First-principles data

* KIn(CO3)2 (R-3), at 300 K: r²SCAN intragranular κ_lat along the a axis (grain size 100 nm) 3.0 W/(m K), lattice thermal conductivity κL of an individual 100 nm crystallite along the b axis 3.0 W/(m K), c-axis κph within one 100 nm crystallite 1.1 W/(m K)
* Al₄CO₄ (Cmc2₁), substitutional vanadium impurity at the Al site, crystallographic site 4a located at 0, 0.4, 0.08: r2SCAN with HSE06 band edges (0/-) acceptor level below the conduction band 0.09 eV